According to PBEsol, Cd4SSe2Te in P4/mmm (under 4.5 GPa) has a density of states within about 0.2 eV of the Fermi level of 0.185 states/eV per atom. At the PET-OMat-S (machine-learned potential) level, Ga4Cu2VZr in P4mm shows a volume of 15.6 Å³/atom. According to OFR2, Rb2CaF2I2 in I4/mmm has a hole mass (harmonic mean over directions) of 1.017 m_e. At the SevenNet-l3i5 (machine-learned potential) level, RuLiSe3 in R-3 shows a lowest optical phonon at the zone centre (negative if imaginary) of 51.46 cm⁻¹. According to PET-OMat-S (machine-learned potential), Pd2CaSiP in I4mm has an energy of formation of -0.85 eV/atom. At the LDA level, Ir2FeMo in Pmmm (in the CrFeIr2 lattice) shows a calculated band gap of 0.00 eV. According to EAM (force field), Fe4CoPd2Ni in P4/mmm has a lowest optical phonon at the zone centre (negative if imaginary) of 83.26 cm⁻¹. At the PET-MAD-S 1.6 (machine-learned potential) level, Y3ScPt4Ag4 in Cm (+2.4% uniaxial strain along [100]) shows a volume of 19.8 Å³/atom. According to HSE06+D3, CS2 in P42/mnm (biaxial ε∥ = +2.25%, (001) plane) has a lattice constant a of 5.562 Å, a lattice constant c of 6.138 Å, a density of 1.331 g/cm³, a mean distance to the nearest neighbour of 1.542 Å, a shortest distance from C to its first shell of neighbours of 1.542 Å and a longest distance from C to its first shell of neighbours of 1.542 Å. In the lab, unstrained CS2 (Cmce) shows a density of 1.554 g/cm³. According to HSE06, Ag2ScSbS4 in P2/m has a volume of 20.4 Å³/atom. According to TASK, Hg2Mg3Se5 in R3m has a calculated band gap of 1.06 eV. At the PBEsol level, KCN5O2 in Cc (biaxial ε∥ = -1%, (001) plane) shows a volume of 13.9 Å³/atom. At the PET-OMat-S (machine-learned potential) level, Ni2YSb in P63/mmc shows a volume of 17.7 Å³/atom. According to PBEsol, y-Y2Si2O7 (+2% biaxial strain parallel to (001), zero out-of-plane strain) (remark: doubtful) has a hole mass (harmonic mean over directions) of 4.917 m_e. At the GW (G0W0 from r2SCAN) level, MnPbBa2O6 in P-3m1 (two-up, one-down spin sequence) shows a calculated band gap of 2.97 eV. At the r2SCAN level, Ru5Ag4 in I4/mmm shows a lattice constant a of 2.735 Å, a lattice constant c of 36.48 Å, a density of 11.40 g/cm³ and a mean distance to the nearest neighbour of 2.670 Å.